Calculated properties

- Sr0.5Pb0.5SnO3/Ba0.5Pb0.5Zr0.5Ge0.5O3 heterostructure, pseudomorphic on NdScO3(001): a dielectric-dependent hybrid+SOC valence band discontinuity ΔE_v (positive if higher in Sr0.5Pb0.5SnO3) 0.094 eV, calculated band gap of Sr0.5Pb0.5SnO3 3.345 eV, calculated band gap of Ba0.5Pb0.5Zr0.5Ge0.5O3 4.425 eV
- GaSe on Mo0.5W0.5Se2: r²SCAN+rVV10 binding energy per unit area 14.53 meV/Å², separation between the two sheets 3.524 Å, interface dipole -0.036 eV